compound  symmetry  case  functional  remark  result
YAgSe2  P-3m1  -  mBEEF  -  hole mass (harmonic mean over directions) 0.382 m_e
Ca2PbI6  P-31m  nanosheet, 3 layers  rVV10  -  theoretical band gap 3.2 eV
Co3Al3Si  R-3m  neutral vacancy on the Si sublattice (V_{Si}), 28-atom cell  r²SCAN  -  density of states within about 0.4 eV of the Fermi level 0.413 states/eV per atom; spin polarisation near the Fermi level 24.54 %; net spin moment of the cell 4.032 μB; largest spin moment on one atom 0.429 μB
Sc3Rh2PdGa3  P-62m  (10-10) surface, 18.6 Å film  GGA-PBEsol  doubtful  density of states within about 0.2 eV of the Fermi level 0.677 states/eV per atom
Mg3Y3CuZnAl  P-6  neutral Al-on-Mg antisite defect (Al_{Mg}), 27-atom cell, from the pure elements  HSE06  doubtful: it includes the strain energy of another functional's geometry  formation energy -0.6 eV
MgCdSi2P4  I-4  Zn-for-Cd substitution (Zn_{Cd}), 1 in 4  HSE06  doubtful: it includes the strain energy of another functional's geometry  substitution energy -0.3 eV
HfZrAl4  F-43m  -  GGA-PBEsol  -  density of states within about 0.4 eV of the Fermi level 0.376 states/eV per atom
Ru5GeSi4  P4/mmm  (110) surface, 8.3 Å film  r²SCAN  -  density of states within about 0.2 eV of the Fermi level 0.374 states/eV per atom
AgZnVO4  I-4  (100) surface, 12.6 Å film  HISS  -  theoretical smallest direct gap 4.702 eV
β-AgGaO2  -  (010) surface, 14.2 Å film  r²SCAN  -  ionization potential 6.3 eV
SrAg2Al2  Cmme  Cd-for-Al substitution (Cd_{Al}) (4-fold site), 1 in 12  r²SCAN  -  lattice constant a 6.319 Å; lattice constant b 6.447 Å; lattice constant c 10.91 Å; mean distance from the doped site to its 4 nearest neighbours 2.788 Å; change in volume per atom 1.117 %
Rb2LiMnH6  P-3m1  -  r²SCAN  -  density 2.700 g/cm³; mean distance to the nearest neighbour 1.962 Å; lattice constant a 5.904 Å; lattice constant c 4.866 Å; mean distance from Rb to its 9 nearest neighbours 2.995 Å
WPt6In  P4/mmm  neutral W-on-In antisite defect (W_{In}), 32-atom cell  GGA-PBEsol  -  density of states within about 0.4 eV of the Fermi level 0.815 states/eV per atom
RbScO2  I-42d  (110) surface, 4.2 Å film  HISS  -  electron affinity 1.3 eV
scheelite-type SrCrO4  -  -  GGA-PBEsol  -  mean electron effective mass 1.98 electron masses
K3AgAu2As2  C2/m  -  sX-LDA  -  hole mass (harmonic mean over directions) 0.663 m_e
SrLa3Zn2  P4/mmm  (101) surface, 14.5 Å film  HSEsol  -  theoretical band gap 0.0 eV
SrO  -  (10-11) film, about 15 Å thick, with S for the outermost O  HSE12  -  ionization potential 7.3 eV
Cd5STe4  Cm  -  N12  -  theoretical smallest direct gap 0.531 eV
WRh2Cu  -  (100) film, about 8 Å thick ({110} on the underlying tetragonal axes), with Ag for the outermost Cu  r²SCAN  -  density of states within about 0.2 eV of the Fermi level 0.961 states/eV per atom
Ir2Bi2TeS  P21  -  GGA-PBEsol  -  energy of mixing from IrBiTe and IrBiS in the P213 structure 59.33 meV/atom
W3MoCr2  P4/mmm  (110) surface, 6.5 Å film  BLYP  doubtful: it includes the strain energy of another functional's geometry  surface energy 2.5 J/m²
gamma-InSe  R3m  sheet, 1 layer  rVV10  -  cleavage energy 0.3 J/m²
ZrV2Ga4  I4/mmm  -  GGA-PBEsol  -  density of states within about 0.2 eV of the Fermi level 0.352 states/eV per atom
Pb3CdSeTe3  Amm2  (010) surface, 13.2 Å film  HSE06  doubtful: the cell's symmetry or starting geometry may have kept it from a lower structure  theoretical smallest direct gap 0.845 eV
Ga5AlN6  C222  neutral vacancy on the Ga sublattice (V_{Ga}) (site 1 of 3), 24-atom cell, from the pure elements  HSE06  doubtful: it includes the strain energy of another functional's geometry  formation energy 7.1 eV
Ti2MoAl  P4/mmm  -  GGA-PBEsol  -  density of states within about 0.4 eV of the Fermi level 0.710 states/eV per atom
FeRhS4  P2_1/c  (010) surface, 5.5 Å film  r²SCAN  -  work function 4.7 eV
BaPtGa  P4/nmm  (100) surface, 11.6 Å film  HSE06  -  density of states within about 0.2 eV of the Fermi level 0.559 states/eV per atom
Ti4N  Cmmm  As-for-N substitution (As_{N}), 1 in 6  HSE06  -  density of states within about 0.4 eV of the Fermi level 0.476 states/eV per atom
YTeBr  Pmmn  nanosheet, 2 layers  HSE03  -  theoretical band gap 1.9 eV
Pb2FeNbO6  Amm2  neutral O interstitial (O_{i}), 30-atom cell  PBEsol+DMFT  not the ground state  largest lasting moment of a d shell in the paramagnet 4.282 μB; largest instantaneous moment of a d shell 4.370 μB